Calculated properties

At the HSE06 level, Cl_O in amorphous Ga-Zn oxide (Ga:Zn = 2:1) (3-fold O site, pre-defect distances 1.82/1.84 Å to Ga and 1.95 Å to Zn) (remark: a learned potential made the glass; not checked against measurements; one site in one model) shows a Fermi level, counted upwards from the conduction band minimum, at which the ion takes two electrons and parts into a neutral O vacancy and a distant ion (charge +1) of -0.06 eV.
According to harmonic transition-state theory on r2SCAN+rVV10//rev-vdW-DF2, the loss of one F atom from adsorbed MoF6 to the Mo(321) surface, leaving MoF5* and F*, at a fluorine precoverage of 10.8 atoms per nm² (slab area 1.11 × 10⁻¹⁴ cm² per cell) (remark: the same calculation in rev-vdW-DF2 missed its lab check on clean surfaces' barriers; any barrier to entering the layer is left out; may be too fast, as any rise to the separated fragments isn't counted) has a log10 of the reactive sticking probability at 300 °C, assuming no blocking by the layer of 0.0.
At the transition-state theory on r2SCAN+rVV10 level, the reaction P=O + H2 → P(H)-OH of one molecule with one P=O bond in B- and P-doped silica glass with B:P:Si = 3:2:14 (simulated as Si28B6P4O75) (at one typical double bond, 1.45 Å long, between O bonded to 1 P in all and the attacked P, whose O ligands lie at 1.45, 1.57, 1.57 and 1.58 Å) (remark: not checked against measurements; the glass is a bond-switching model; may be several orders of magnitude too high; no tunnelling or back reaction) shows a decadic logarithm of the rate coefficient in s⁻¹ for a molecule in the site neighbouring the bond at 25 °C of -27.0 and a log10 of the number of reactions per bond per second at 25 °C when equilibrated with the gas at 1 bar of -30.6.
At the LC-ωPBE-D3(BJ)/SMD//B3LYP-D4 level, the oxidation of the Si–Si bond in the silicon cluster model Si(OH)3–SiF3 by aqueous peracetic acid (microsolvated by 3 additional H2O, c(etchant) = 1 mol/L, oxidation in multiple steps) (remark: this method missed its lab check) shows a Gibbs free energy of association of the separated reactants into the reactant complex at 25 °C of 12.6 kJ/mol, a ΔG at 25 °C from the separated reactants to the first transition state (Si–O bond formation with hydrogen transfer) of 25.4 kJ/mol, a Gibbs energy change on forming the intermediate (bond not yet broken) from the isolated reactants at 25 °C of 13.0 kJ/mol, a Gibbs energy at 25 °C of the second activated complex (formation of Si–O, scission of Si–Si and O–O, transfer of hydrogen) taking the separated reactants as zero of 49.4 kJ/mol and a Gibbs energy ΔG of the post-reactive complex relative to the reactants at infinite separation (25 °C) of -566.6 kJ/mol.
At the r²SCAN level, Mo occupying W sites at the coincidence-lattice interface of tetragonal WSi2(110) against Ti-terminated TiN(111) (solute coverage 1 atom per 0.71 nm², 4:9 coincidence cell, 0.2° rotation, TiN strained 1.2% and 0.4%) (remark: not checked against measurements; an idealized interface, with no sites tried inside the TiN) shows a segregation energy at the most stable site, relative to a substitutional site in bulk WSi2 (negative = favorable segregation) of -0.07 eV.
At the harmonic transition-state theory on r2SCAN+rVV10//rev-vdW-DF2 level, SiH4* → SiH3* + H* over Si-terminated CoSi2(111) in the presence of 1.8 PF3 per nm² (slab area 1.12 × 10⁻¹⁴ cm² per cell) (remark: the same calculation in rev-vdW-DF2 missed its lab check on clean surfaces' barriers) shows a base-10 logarithm of the forward reaction rate constant in s⁻¹ at 200 °C of 7.8, a base-10 logarithm of the forward reaction rate constant in s⁻¹ at 300 °C of 8.6, a base-10 logarithm of the forward reaction rate constant in s⁻¹ at 400 °C of 9.1, a common logarithm of the rate constant of the back reaction in s⁻¹ per site, at 300 °C and unit coverages of -0.4 and a log10 of the reactive sticking probability at 300 °C, assuming no blocking by the layer of -3.1.
According to r2SCAN-D4/SMD//B3LYP-D4, the aqueous cleavage of the In-P bond of In(OH)2(H2O)-PH2 (a cluster model of InP) by water (3 further explicit waters, in pure water, hydrolysis) (remark: this method missed its lab check; the metal has fewer neighbors than in many solids, so may react far more easily than its film; the metal may hold too few waters; ωB97M-V's barriers on metals are below measured ones) has a ΔG‡ at 25 °C (maximum rise in G from the reactants or any prior minimum) of 80.9 kJ/mol and a per-bond log10 TST rate (rate in s⁻¹) in water alone at T = 25 °C of -1.4.
At the RPBE//rev-vdW-DF2 level, the reaction NH* → H* + N* on Ir(100) (remark: not checked against measurements) shows a reaction energy E_rxn, non-interacting separate adsorbates of 0.26 eV.